HISS run on NbTaMo4 (space group Cmmm), under +1.5% shear between [100] and [001] finished: computed energy gap = 0.00 eV
r2SCAN+D3(BJ) run on BiSbSTeSe (space group Cm), (100) in-plane biaxial strain of -1% finished: first-shell Se bond distance (max.) = 3.120 Å, (100) out-of-plane strain = 1.050 %